Calculated properties

With r2SCAN, we obtain for a N-for-O substitution next to a Zr-for-Hf substitution in ferroelectric orthorhombic hafnium(IV) oxide (charge +3, at a 3-fold site of O, C1 symmetry, local vibrational mode: the 2nd highest of 2, mainly a stretch of O-N) (remark: its lab check passed, but had no case like this; may lie within the host's longitudinal optical band) an isotope shift of the harmonic wavenumber (¹⁵N in place of ¹⁴N at the defect's N) of -16.2 cm-1 and an isotope shift of the harmonic wavenumber (¹⁸O in place of ¹⁶O at an O 1.46 Å from the defect's N) of -11.9 cm-1.
Calculations on Si on Y's site next to interstitial H in cubic Y2O3 in Ia-3 (charge 0, C3 symmetry, local vibrational mode: the 3rd highest of 4, 2-fold degenerate) with r2SCAN (remark: its lab check passed, but had no case like this; the structure may be metastable in r2SCAN) yield an isotope shift of the harmonic wavenumber (³⁰Si in place of ²⁸Si at the defect's Si) of -11.6 cm-1.
With r2SCAN, we obtain for a Mg substitutional in germanium (Ge) (at the measured lattice, charge -2, Td symmetry, local vibrational mode: the only one, 3-fold degenerate) (remark: the cell may be too small) an isotope shift of the harmonic wavenumber (²⁶Mg in place of ²⁴Mg at the defect's Mg) of -10.5 cm-1.
With r2SCAN, we obtain for a Mg-for-Si substitution next to interstitial C in 4H-carborundum (4H polytype, charge -1, Cs symmetry, local vibrational mode: the only one, mainly a stretch of C-C) an isotope shift of the harmonic wavenumber (¹³C in place of ¹²C at the defect's C) of -35.5 cm-1 and an isotope shift of the harmonic wavenumber (¹³C in place of ¹²C at a C 1.28 Å from the defect's C) of -35.0 cm-1.
Calculations on Al on Zn's site next to Mg on Zn's site in wurtzite ZnO in P63mc (charge +1, Cs symmetry, local vibrational mode: the 3rd highest of 9) with r2SCAN (remark: its lab check passed, but had no case like this) yield an isotope shift of the harmonic wavenumber (¹⁸O in place of ¹⁶O at an O 1.79 Å from the defect's Al) of -9.6 cm-1.
With r2SCAN, we obtain for a Si-for-Zr substitution next to interstitial O in baddeleyite (zirconium(IV) oxide) (charge -2, at a 3-fold site of O, C1 symmetry, local vibrational mode: the highest of 3, mainly a stretch of O-Si) (remark: its lab check passed, but had no case like this) an isotope shift of the harmonic wavenumber (³⁰Si in place of ²⁸Si at the defect's Si) of -5.7 cm-1 and an isotope shift of the harmonic wavenumber (¹⁸O in place of ¹⁶O at an O 1.63 Å from the defect's Si) of -32.7 cm-1.
With r2SCAN, we obtain for a Si-for-Hf substitution next to a vacant Hf site in hafnium zirconate (HfZrO4) in Pc, monoclinic (polar orthorhombic phase, Hf and Zr in alternate (001) planes, charge -4, C1 symmetry, local vibrational mode: the highest of 3, mainly a stretch of O-Si) (remark: its lab check passed, but had no case like this) an isotope shift of the harmonic wavenumber (³⁰Si in place of ²⁸Si at the defect's Si) of -13.4 cm-1 and an isotope shift of the harmonic wavenumber (¹⁸O in place of ¹⁶O at an O 1.58 Å from the defect's Si) of -33.1 cm-1.
Calculations on a Sn-for-Ga substitution next to a F interstitial defect in gallium mononitride (GaN) (charge +1, C1 symmetry, local vibrational mode: the 2nd highest of 3, in a phonon gap) with r2SCAN (remark: its lab check passed, but had no case like this) yield an isotope shift of the harmonic wavenumber (¹⁵N in place of ¹⁴N at an N 2.17 Å from the defect's F) of -3.0 cm-1.
With r2SCAN, we obtain for a N-for-P substitution next to a H interstitial defect in gallium monophosphide (GaP) (charge +1, C3v symmetry, local vibrational mode: the 2nd highest of 4, a bend or wag of H across its bond to N, 2-fold degenerate) an isotope shift of the harmonic wavenumber (D in place of the defect's H) of -212.2 cm-1, a harmonic H/D wavenumber ratio (D in place of the defect's H) of 1.332 and an isotope shift of the harmonic wavenumber (¹⁵N in place of ¹⁴N at the defect's N) of -2.4 cm-1.
With r2SCAN, we obtain for Si on N's site next to Ti on Si's site in β-Si3N4 in P63/m (charge +2, Cs symmetry, local vibrational mode: the highest of 2, mainly a stretch of N-Si) (remark: the ground state's spin is unsure; may lie within the host's longitudinal optical band) an isotope shift of the harmonic wavenumber (³⁰Si in place of ²⁸Si at the defect's Si) of -4.5 cm-1.
With r2SCAN, we obtain for a Si-for-Ge substitution next to an Y-for-Ge substitution in quartz-type germanium(IV) oxide (charge -1, C1 symmetry, local vibrational mode: the 5th highest of 7, in a phonon gap) (remark: its lab check passed, but had no case like this; the structure may be metastable in r2SCAN) an isotope shift of the harmonic wavenumber (³⁰Si in place of ²⁸Si at the defect's Si) of -2.1 cm-1.
With r2SCAN, we obtain for a C-for-N substitution next to a H interstitial defect in aluminium nitride (AlN) (charge +4, C1 symmetry, local vibrational mode: the 2nd highest of 4, a bend or wag of H across its bond to C) (remark: the structure may be metastable in r2SCAN) an isotope shift of the harmonic wavenumber (¹³C in place of ¹²C at the defect's C) of -3.6 cm-1 and an isotope shift of the harmonic wavenumber (¹⁵N in place of ¹⁴N at an N 1.50 Å from the defect's C) of -1.8 cm-1.